cubic Li2PdAl (space group F-43m)
functional: r2SCAN meta-GGA
resistivity ρ at 300 K: 7.6 uOhm cm

orthorhombic Li2CdBr4 (space group Pmn21)
functional: r2SCAN+rVV10
computed band gap: 3.86 eV

orthorhombic RbSn2F5 (space group Imm2)
functional: an independent-particle absorption spectrum (r2SCAN+rVV10, shifted to HSE06's gap)
ion-clamped dielectric constant within the independent-particle approximation (IPA): 3.22
polarization-dependent absorption edge shift: 0.09 eV
computed energy of the absorption threshold above the fundamental gap: 0.06 eV

Pt4Si (space group P4/nmm)
functional: r2SCAN meta-GGA
net transport spin polarization along the majority-spin direction: 0.0 %
smallest principal plasma frequency: 4.40 eV
largest principal plasma frequency: 5.69 eV
ρλ product: 11.7 10⁻¹⁶ Ω m²
ρλ along the best axis: 10.0 10⁻¹⁶ Ω m²
ρ × λ (worst-case axis): 17.3 10⁻¹⁶ Ω m²

B2SeS (space group P63mc)
functional: r2SCAN meta-GGA
D_calc: 3.47 g cm⁻³
E_coh: 4.78 eV per atom

A15 V3Ir (space group Pm-3n)
functional: r2SCAN meta-GGA
ρ(300 K) for 8 nm × 8 nm wire from r2SCAN: 31.7 uOhm cm

6R-PbI2
functional: DD-r2SCANH with spin-orbit coupling
computed band gap: 2.58 eV
observed: PbI2 (P-3m1): band gap 2.4 eV (approximate)

orthorhombic Ba3O2Te (space group Immm)
functional: r2SCAN meta-GGA
ΔEf: -2.56 eV per atom

tetragonal Pt4SiH2 (space group P4/mmm)
functional: phonons alone in PBEsol, at 300 K
300 K mean free path of conduction electrons: 19.6 nm

tetragonal K2LiOCl (space group P4/mmm)
functional: r2SCAN+rVV10
D_calc: 2.19 g cm⁻³
E_hull (compound itself excluded from the hull): 72 meV/atom
E_coh: 3.33 eV per atom

hexagonal LaB2N3 (space group P63/mcm)
functional: r2SCAN meta-GGA
D_calc: 4.85 g cm⁻³
E_hull (compound itself excluded from the hull): 39 meV/atom
E_coh: 6.58 eV per atom

Li2AuI3 (space group P-42m)
functional: r2SCAN+rVV10
D_calc: 5.03 g cm⁻³
E_hull (compound itself excluded from the hull): 28 meV/atom
E_coh: 2.80 eV per atom